1. unsupported 6-cation-layer ZrO₂ (1̄11) slab cleaved from the monoclinic P21/c phase, bare, 1 Sn substituting Zr per 44 Å² of cell area, dopants in the subsurface cation layer: LDA on r2SCAN+rVV10 geometries (remark: the same calculation in r2SCAN+rVV10 missed its lab check) segregation energy from the film's middle (negative if favorable) -0.054 eV per Sn